Task: estimate the rVV10 result for the platinum niobium selenide PtNb2Se6 (C2/m, no. 12).
Answer: formation energy per atom -0.65 eV atom⁻¹

Q: What does hybrid DFT (HSE06) give for the (010) surface of Tl2ZrSe3 (P21/m) (4.0 Å film)?
A: The theoretical lowest direct bandgap is 2.649 eV.

Q: What does DFT (PBEsol) give for the (11-20) surface plane of ordered ZnS0.75Te0.25 (R3m, no. 160) (9.8 Å film)?
A: The specific surface energy is 0.33 J/m².

Q: What does DFT (r2SCAN) give for the (101) surface plane of barium manganese germanide BaMn2Ge2 (I4/mmm, no. 139) (11.5 Å film)?
A: The total magnetic moment per atom is 1.23 Bohr magnetons per atom.

Task: estimate the hybrid DFT (HSE06) result for a neutral Ni vacancy (next to 4 Si) in PtNi3Si5 (P3m1) (36-atom cell, from the pure elements) (remark: doubtful: it includes the strain energy of another functional's geometry).
Answer: E_form 0.54 eV

Q: What does DFT (r2SCAN) give for a neutral scandium vacancy (V_Sc) (site 2 of 3) in yttrium scandium indium nitride YSc3In2N6 (C2, no. 5) (36-atom cell)?
A: The theoretical widest gap in the density of states around EF is 1.398 eV and the theoretical energy of the lowest unoccupied state relative to the highest occupied state is 0.000 eV.

Task: estimate the hybrid DFT (HSE06) result for the indium tin bismuth antimonide In4Sn4Bi3Sb (P-43m, no. 215) (remark: doubtful: it includes the strain energy of another functional's geometry).
Answer: ΔH_mix relative to InSnBi (F-43m) and InSnSb (F-43m) -0.634 meV atom⁻¹

Task: estimate the DFT (r2SCAN) result for the (100) surface plane of intermetallic Ti4NbGa3 (I4/mmm, no. 139) (10.9 Å film).
Answer: theoretical band gap 0.00 eV

Task: estimate the DFT (r2SCAN) result for the (010) surface plane of scandium nickel germanide ScNiGe (Pnma, no. 62) (8.1 Å film).
Answer: WF 4.02 eV

Task: estimate the hybrid DFT (HSE06) result for the (100) surface of In3AlSb4 (C2/m) (14.0 Å film).
Answer: theoretical band gap 0.00 eV

Q: What does r2SCAN+D3(BJ) give for In4SSb4Se3 (Cm, no. 8)?
A: The theoretical band gap is 1.09 eV.

Q: What does r2SCAN+SOC give for neutral lanthanum on the yttrium site (La_Y) (site 4 of 5) in intermetallic LaY14Zr (P4/mmm, no. 123) (32-atom cell)?
A: The N(E) within ~0.4 eV of EF is 1.534 states/eV per atom.

Q: What does hybrid DFT (HSE06) give for SrZnO2 (Pna21) (remark: doubtful: it includes the strain energy of another functional's geometry)?
A: The formation energy per atom is -2.09 eV atom⁻¹.

Q: What does DFT (LDA) give for the (11-20) surface of TiPdGe (P-6m2) (6.4 Å film)?
A: The N(E) within ~0.2 eV of EF is 0.899 states/eV per atom.

Task: estimate the hybrid DFT (HSE06) result for As substituting for Se (next to 1 Cu and 2 Sb) in BaCu2Sb2Se6 (P-1) (1 in 18) (remark: doubtful: it includes the strain energy of another functional's geometry).
Answer: ΔE_sub 1.66 eV

Q: What does rVV10 give for the neutral vanadium self-interstitial in Mo3S6Se2V (Cm, no. 8) (24-atom cell, from the pure elements) (remark: doubtful: the cells may differ in a second way, such as a distortion that only some of them made, so their differences needn't come from the stated change)?
A: The E_form is -0.47 eV.

Task: estimate the r2SCAN+SOC result for the (110) surface of TiRh2Al3 (P4/mmm) (6.2 Å film).
Answer: WF 4.50 eV

Q: What does hybrid DFT (HSE06) give for platinum replacing chromium (Pt_Cr) in potassium chromite (C2/m, no. 12) (1 in 8) (remark: doubtful: the run may have ended in a false, metastable or unconverged electronic or spin state)?
A: The total magnetization of the cell is 2 Bohr magnetons.

Task: estimate the rVV10 result for As substituting for Te (site 3 of 5) in W4Se3Te5 (P3m1) (1 in 15) (remark: doubtful).
Answer: total magnetization of the cell 0.263 Bohr magnetons and maximum site-projected spin moment 0.051 Bohr magnetons

Q: What does DD-RSH-CAM give for phosphorus replacing sulfur (P_S) in ordered MgS0.25Te0.75 (Pmm2, no. 25) (1 in 4)?
A: The theoretical energy of the lowest unoccupied state relative to the highest occupied state is 1.603 eV, the total magnetization of the cell is 1 Bohr magnetons and the maximum site-projected spin moment is 0.329 Bohr magnetons.

Task: estimate the DFT (r2SCAN) result for the (10-11) surface of La2Al2Se (R-3m) (14.9 Å film).
Answer: mean nearest-neighbour distance 2.871 Å, z_max − z_min of the slab's atomic positions 13.79 Å and shortest interatomic distance 2.551 Å

Task: estimate the DFT (r2SCAN) result for a neutral Mg vacancy in Ba5Sr5Mg2 (C2/m) (36-atom cell).
Answer: mean outward displacement of first-shell atoms from the defect site 0.028 Å and max. displacement of host atoms 0.225 Å

Q: What does r2SCAN+rVV10 give for RhNbSe2Te2 (Pm)?
A: The N(E) within ~0.2 eV of EF is 0.144 states/eV per atom.

Task: estimate the HSE03 result for the (100) surface plane of PbFCl-type gadolinium oxychloride (5.8 Å film).
Answer: total magnetic moment per atom 2.33 Bohr magnetons per atom